According to optB88-vdW, NP-LaPdSn(001) surface (7.9 Å film) has a density of states within about 0.2 eV of the Fermi level of 0.731 states/eV per atom. At the PBEsol level, Nb5 Ru3(110) surface (P4/mmm, #123) (9.0 Å film) shows a density of states within about 0.2 eV of the Fermi level of 0.951 states/eV per atom. According to r2SCAN, the (100) surface of NbW4 (C2/m) (6.5 Å film) has a density of states within about 0.2 eV of the Fermi level of 1.002 states/eV per atom. At the r2SCAN+SOC level, ordered Ta₀.₈Nb₀.₂C(001) surface (I4/m, #87) (6.7 Å film) shows a density of states within about 0.2 eV of the Fermi level of 0.311 states/eV per atom. According to optB88-vdW, C2 N2 Nb3 Ti1(100) surface (I4/mmm, #139) (4.4 Å film) has a density of states within about 0.2 eV of the Fermi level of 0.485 states/eV per atom. According to AM05, a (10-10) film of Sc2FeCo3 (about 8 Å thick (on the ordered crystal's own axes)) has a density of states within about 0.2 eV of the Fermi level of 1.256 states/eV per atom, a spin polarisation near the Fermi level of -46.21 % and a largest spin moment on one atom of 2.010 μB. According to LDA, ordered In₀.₆Ga₀.₄Te(110) surface (I4/mmm, #139) (9.1 Å film) (remark: doubtful) has a density of states within about 0.2 eV of the Fermi level of 0.470 states/eV per atom. At the HSE06 level, BaPdZnAl (R3m) shows a density of states within about 0.2 eV of the Fermi level of 0.552 states/eV per atom and a mean Fermi velocity of 5.863 10⁵ m/s. According to optB88-vdW, C2 Mo1 Ta1 V1(112̄0) surface (R3m, #160) (4.5 Å film) has a density of states within about 0.2 eV of the Fermi level of 0.684 states/eV per atom. According to mTASK, Au1 Cu1 Hf1 In1(110) surface (F4̄3m, #216) (4.6 Å film) has a density of states within about 0.2 eV of the Fermi level of 0.521 states/eV per atom. At the HSE06 level, In2 Ir1 O6(001) surface (Pnnm, #58) (13.1 Å film) shows a density of states within about 0.2 eV of the Fermi level of 0.174 states/eV per atom. According to optB88-vdW, ordered Hf₀.₅Ti₀.₅N(112̄0) surface (P6₃/mmc, #194) (6.1 Å film) has a density of states within about 0.2 eV of the Fermi level of 0.378 states/eV per atom. According to HISS, the (001) surface of Hf2CuSi4 (Cmcm) (7.3 Å film) has a density of states within about 0.2 eV of the Fermi level of 0.319 states/eV per atom. At the PBEsol level, Y2Hf2N3 (C2/m) shows a density of states within about 0.2 eV of the Fermi level of 0.333 states/eV per atom, a shear modulus (Hill average) of 113.0 GPa, a Young's modulus (Hill average) of 276.6 GPa, a Poisson's ratio (Hill average) of 0.224, a longitudinal speed of sound in a polycrystal of 5.862 km/s and a transverse speed of sound in a polycrystal of 3.496 km/s. At the HSE12s level, the (100) surface of Pt2PdB (Cmcm) (8.4 Å film) shows a density of states within about 0.2 eV of the Fermi level of 0.404 states/eV per atom. According to vdW-DF-cx, Ru1 Ti2(100) surface (I4/mmm, #139) (7.6 Å film) has a density of states within about 0.2 eV of the Fermi level of 1.023 states/eV per atom. According to LDA, Fe1 N1 Zr3 (Cmcm, #63) has a density of states within about 0.2 eV of the Fermi level of 0.781 states/eV per atom. At the r2SCAN+SOC level, the (11-20) surface of Y3C (R-3m) (3.5 Å film) shows a density of states within about 0.2 eV of the Fermi level of 0.810 states/eV per atom. At the SCAN+rVV10 level, a (001) surface slab of As2 Hf1 Ni1 (about 13 Å thick (on the ordered crystal's own axes)) shows a density of states within about 0.2 eV of the Fermi level of 0.521 states/eV per atom. According to LDA, the (11-20) surface of Ti2Mo3 (R-3m) (6.6 Å film) has a density of states within about 0.2 eV of the Fermi level of 1.179 states/eV per atom. At the r2SCAN level, the (110) surface of Ti2TaSn (P4/mmm) (7.2 Å film) shows a density of states within about 0.2 eV of the Fermi level of 0.948 states/eV per atom. According to HSE06, Au2SiTe4 (I-42m) has a density of states within about 0.2 eV of the Fermi level of 0.550 states/eV per atom. At the r2SCAN level, Cu1 In1 Pd1 Ti1 (F4̄3m, #216) shows a density of states within about 0.2 eV of the Fermi level of 0.487 states/eV per atom and a mean Fermi velocity of 3.563 10⁵ m/s. At the PBEsol level, Al3 Cu1 Ni2(110) surface (P4/mmm, #123) (8.2 Å film) (remark: doubtful) shows a density of states within about 0.2 eV of the Fermi level of 0.385 states/eV per atom. At the LDA level, the (10-10) surface of Fe2Co3Ga (P-3m1) (6.9 Å film) shows a density of states within about 0.2 eV of the Fermi level of 0.849 states/eV per atom and a largest spin moment on one atom of 2.923 μB. According to HSE06, Mo1 Ni8(100) surface (I4/mmm, #139) (7.4 Å film) has a density of states within about 0.2 eV of the Fermi level of 0.332 states/eV per atom, a spin polarisation near the Fermi level of 14.01 % and a largest spin moment on one atom of 0.919 μB. According to r2SCAN, Pt1 Y5 Zn4(101) surface (P4/mmm, #123) (10.4 Å film) has a density of states within about 0.2 eV of the Fermi level of 0.834 states/eV per atom. According to PBEsol, WMo2Si6 (Fmmm) has a density of states within about 0.2 eV of the Fermi level of 0.079 states/eV per atom. At the PBEsol level, Ag2 Co3 Cu2 (R3m, #160) shows a density of states within about 0.2 eV of the Fermi level of 0.688 states/eV per atom, a spin polarisation near the Fermi level of -55.24 % and a largest spin moment on one atom of 1.712 μB. At the LDA level, Au1 Pd8 Sn2(001) surface (C2/m, #12) (12.1 Å film) shows a density of states within about 0.2 eV of the Fermi level of 0.609 states/eV per atom. According to mBEEF, a (10-11) film of VB2 (about 8 Å thick, with Hf for the outermost V) has a density of states within about 0.2 eV of the Fermi level of 0.312 states/eV per atom. According to PBEsol, Co1 Nb5(100) surface (Cmmm, #65) (9.1 Å film) has a density of states within about 0.2 eV of the Fermi level of 1.205 states/eV per atom.